We ran PBEsol on Tl in P63/mmc (remark: doubtful) and found that its D_calc is 11.87 g/cc. Experiment gives it a density of 11.85 g/cm³ (hex).
We ran PBE+D3(BJ) on S (sulphur) in Pbam and found that its D_calc is 2.667 g/cc, its ⟨dNN⟩ is 2.068 Å, its lattice constant a is 4.072 Å, its lattice parameter b is 7.989 Å, its length of lattice vector c is 2.455 Å and its minimum distance from S to any other atom is 2.068 Å. Experimentally, S (orthorhombic, Fddd) has a density of 2.1 g/cm³.